DFT results

compound & space group & system & theory & remark & threshold defect concentration (lowering the lattice thermal conductivity at 300 K by 10%) [cm⁻³] & threshold defect concentration (lowering the lattice thermal conductivity at 300 K by 50%) [cm⁻³] \\
\hline
3C-SiC & F-43m & interstitial Na, charge +1, no free-carrier scattering & PBEsol (partly with r2SCAN force constants) + T-matrix and Boltzmann transport & the same calculation in r2SCAN missed its lab check on dopants that give free carriers; the defect's scattering is probably a little low; may not be converged in the phonon mesh & 7e+18 & 1.2e+20 \\
alpha-Al$_2$O$_3$ & R$\bar{3}$c, #167 & Hf-for-Al substitution, neutral defect, S = 1/2, directionally averaged & r2SCAN + T-matrix and Boltzmann transport & this method missed its lab check; leaves out scattering by the defect's spin or reorientation; may not be converged in the phonon mesh & 1.4e+19 & 2.8e+20 \\
C & Fd-3m & interstitial Cl, charge -1, no free-carrier scattering & HSE06 (partly with r2SCAN force constants) + T-matrix and Boltzmann transport & the same calculation in r2SCAN missed its lab check on dopants that give free carriers; from a small supercell, whose images affect the defect strongly & 1.5e+18 & 2e+19 \\
zinc-blende GaAs & F-43m & I on As's site, charge +2, no free-carrier scattering & HSE06 (partly with r2SCAN force constants) + T-matrix and Boltzmann transport & the same calculation in r2SCAN missed its lab check on dopants that give free carriers; the defect's scattering is probably a little low & 7.7e+18 & 1.2e+20 \\
cubic AlAs & - & interstitial Zn, defect charge +2, carrier-phonon scattering not included & r2SCAN + T-matrix and Boltzmann transport & this method missed its lab check on dopants that give free carriers; the defect's scattering is probably a little low & 3.5e+18 & 4.8e+19 \\
c-Si & - & substitutional Rh, defect charge +1, carrier-phonon scattering not included & HSE06 (partly with r2SCAN force constants) + T-matrix and Boltzmann transport & the same calculation in r2SCAN missed its lab check on dopants that give free carriers; from a small supercell, whose images affect the defect strongly & 3.6e+18 & 7.8e+19 \\
GaInZnO$_4$ & R3m, #160 & vacancy on the Ga sublattice, ordered structure, charge state -3, phonon-carrier scattering neglected, directionally averaged & PBEsol (partly with r2SCAN force constants) + T-matrix and Boltzmann transport & the same calculation in r2SCAN missed its lab check on dopants that give free carriers; the defect's scattering is probably a little low; the real, disordered material conducts heat much less well; a lower structure may have been missed; this charge state may not be the stable one & 1.9e+19 & 3.2e+20 \\
w-AlN & - & interstitial O, orientation-averaged, net charge +1 e, 1 unpaired e⁻, free-carrier scattering not included & r2SCAN + T-matrix and Boltzmann transport & this method missed its lab check on dopants that give free carriers; the defect's scattering is probably a little low; leaves out scattering by the defect's spin or reorientation & 7.3e+18 & 1.3e+20 \\
zinc-blende Ge$_{0.5}$Si$_{0.5}$ & F$\bar{4}$3m, #216 & Al-for-Ge substitution, ordered model, q = -1, without phonon-carrier scattering & PBEsol (partly with r2SCAN force constants) + T-matrix and Boltzmann transport & the same calculation in r2SCAN missed its lab check on dopants that give free carriers; the real, disordered material conducts heat much less well & 2.2e+19 & 2.8e+20 \\